DFT results

BaPbTi2O6 (barium lead titanium oxide) [P4/mmm]
functional: r²SCAN
mass per unit volume: 7.144 g/cm3
avg. NN distance rNN: 2.138 Å
a: 3.967 Å
lattice constant c: 7.921 Å
Ti-site bond length averaged over the 6 nearest neighbours: 1.982 Å

InGaSSe, sheet, biaxial in-plane strain ε = +1.5%
functional: LDA
EA: 4.81 eV